Simulation summary

ordered Mg0.5Hg0.5Se (#156); r²SCAN+D3(BJ) (remark: doubtful: it includes the strain energy of another functional's geometry); E_form: -0.85 eV atom⁻¹